## GeSi₂N₄ (Pm)
LDA results
orientationally averaged effective hole mass (harmonic average): 1.181 m0